DFT results

## cubic LiMgAgSi (F4̄3m, #216)
r²SCAN+rVV10 results
mass density: 4.40 g/cm^3
energy above the convex hull of competing phases: 95 meV per atom
atomisation energy per atom: 2.98 eV per atom
DOS at the Fermi level: 0.05 per eV per atom

## rhombohedral TiCdAl₃₈Sb₄₀ (R3m, #160)
r²SCAN+rVV10 results
mass density: 4.28 g/cm^3
energy above the convex hull of competing phases: 29 meV per atom
atomisation energy per atom: 3.47 eV per atom
DOS at the Fermi level: 0.09 per eV per atom

## orthorhombic silver tetrabromomercurate (Cmmm, #65)
r²SCAN+rVV10 results
mass density: 6.56 g/cm^3
energy above the convex hull of competing phases: 9 meV per atom
atomisation energy per atom: 2.33 eV per atom

## triclinic Hg₄Ga₂Te₆IBr (P1, #1)
r²SCAN+rVV10 results
mass density: 6.75 g/cm^3
energy above the convex hull of competing phases: 35 meV per atom
atomisation energy per atom: 2.24 eV per atom

## hexagonal SrPtBi (P6̄m2, #187)
r²SCAN+rVV10 results
mass density: 9.89 g/cm^3
energy above the convex hull of competing phases: 42 meV per atom
atomisation energy per atom: 4.36 eV per atom
DOS at the Fermi level: 0.44 per eV per atom

## HgZn10Tl (I41/amd)
DFT-r2SCAN results
mass density: 8.72 g/cm^3
energy above the convex hull of competing phases: 54 meV per atom
atomisation energy per atom: 1.39 eV per atom
DOS at the Fermi level: 0.23 per eV per atom

## trigonal Sc₂TaC₂N (P3̄m1, #164)
revTPSS results
mass density: 7.42 g/cm^3
DOS at the Fermi level: 0.13 per eV per atom

## MgNiAl2 (Cmcm)
DFT-r2SCAN results
mass density: 3.66 g/cm^3
energy above the convex hull of competing phases: 39 meV per atom
atomisation energy per atom: 3.76 eV per atom
DOS at the Fermi level: 0.33 per eV per atom

## orthorhombic CoTi₆N₄ (Cmcm, #63)
DFT-r2SCAN results
mass density: 5.59 g/cm^3
energy above the convex hull of competing phases: 20 meV per atom
atomisation energy per atom: 6.26 eV per atom
DOS at the Fermi level: 0.48 per eV per atom

## monoclinic BiTe₂ (C2/m, #12)
r²SCAN+rVV10 results
mass density: 7.74 g/cm^3
energy above the convex hull of competing phases: 160 meV per atom
atomisation energy per atom: 2.58 eV per atom
DOS at the Fermi level: 0.538 per eV per atom

## monoclinic Ba₂CuO₃ (C2/m, #12)
r²SCAN+U results
mass density: 6.20 g/cm^3
energy above the convex hull of competing phases: 16 meV per atom

## MgNi6As4 (P-6m2)
DFT-r2SCAN results
mass density: 7.66 g/cm^3
energy above the convex hull of competing phases: 41 meV per atom
atomisation energy per atom: 4.04 eV per atom
DOS at the Fermi level: 0.51 per eV per atom